Simulation summary

| compound | symmetry | case | method | theoretical E_g [eV] |
|---|---|---|---|---|
| K2MgH3F | Immm | at 4.5 GPa | DD-PBE0 | 6.6 |